Computed values

Task: estimate the DFT-HSE06 result for rhombohedral bismuth(III) telluride.
Answer: theoretical band gap 0.91 eV
As measured, it has a band gap of 0.13 eV (298 K).

Q: What does DFT-r2SCAN give for TaRuO4 (No. 65)?
A: The modulus of rigidity (G) is 84 GPa and the elastic modulus is 226 GPa.

Task: estimate the DFT-HSE06 result for cobalt(II) pyrophosphate (Co2P2O7) (No. 14).
Answer: theoretical smallest direct band-gap energy Eg,dir 4.98 eV, D_calc 4.04 g/cm^3 and energy relative to competing phases 2 meV per atom

Task: estimate the DFT-r2SCAN result for the v_Mg^{0} defect in Mg5SeS4 (No. 139) (in the magnesium-rich limit).
Answer: formation enthalpy 5.25 eV